Calculated properties

crystal  space group  method  theoretical E_g^dir [eV]
Ag2CdI4  I-42m  HSE06  2.966